First-principles data

With DFT (r2SCAN), we obtain for rubidium tantalate (space group #148) a magnetic moment of 0.0 μB per atom.

With DFT (r2SCAN), we obtain for Hf2Mo3Ge (space group #194) a magnetic moment of 0.0 μB per atom.

With r2SCAN+D3, we obtain for NbAs2S2 (space group P3m1) a magnetic moment of 0.1 μB per atom.

With DFT (r2SCAN), we obtain for Ca2O (space group R-3m) a magnetic moment of 0.0 μB per atom.

With r2SCAN+rVV10, we obtain for KTe3 (space group #38) a magnetic moment of 0.0 μB per atom.

With DFT (r2SCAN), we obtain for imiterite (Ag2HgS2) (space group #14) a magnetic moment of 0.0 μB per atom.

With r2SCAN+rVV10, we obtain for tetragonal LiYO2 a magnetic moment of 0.0 μB per atom.

Calculations on TlYTe2 (space group R-3m) with DFT (r2SCAN) yield a magnetic moment of 0.0 μB per atom.

Calculations on RbBrClF (space group #8) with r2SCAN+rVV10 yield a magnetic moment of 0.0 μB per atom.

Calculations on Si3OCl4 (space group #11) with r2SCAN+D4 yield a magnetic moment of 0.0 μB per atom.

With r2SCAN+rVV10, we obtain for BaZn2Cl6 (space group #3) a magnetic moment of 0.0 μB per atom.

With DFT (r2SCAN), we obtain for MoBeSi (space group #129) a magnetic moment of 0.0 μB per atom.

With r2SCAN+D4, we obtain for AlSiCN (space group #160) a magnetic moment of 0.0 μB per atom.

Calculations on LiSnAsTe (space group #29) with DFT-PBEsol yield a magnetic moment of 0.0 μB per atom.

Calculations on Ca3Al2As4 (space group #58) with r2SCAN+rVV10 yield a magnetic moment of 0.0 μB per atom.

With r2SCAN+rVV10, we obtain for NaHSe (space group R-3m) a magnetic moment of 0.0 μB per atom.

Calculations on BaCdOS (space group Pnma) with DFT (r2SCAN) yield a magnetic moment of 0.0 μB per atom.

With DFT (r2SCAN), we obtain for W3NiB3 (space group #63) a magnetic moment of 0.0 μB per atom.

With DFT (r2SCAN), we obtain for Ba3Nd2Y2O9 (space group R32) (remark: 4f moments left out) a magnetic moment of 0.0 μB per atom.

Calculations on TlTiS2 (space group #166) with DFT (r2SCAN) yield a magnetic moment of 0.0 μB per atom.

With DFT (r2SCAN), we obtain for Lu3MgRu2 (space group #123) a magnetic moment of 0.0 μB per atom.

With DFT (r2SCAN), we obtain for RhIrP (space group #216) a magnetic moment of 0.0 μB per atom.

With DFT (r2SCAN), we obtain for defect chalcopyrite zinc indium telluride a magnetic moment of 0.0 μB per atom.

With DFT (r2SCAN), we obtain for PbNb3S6 (space group #193) a magnetic moment of 0.0 μB per atom.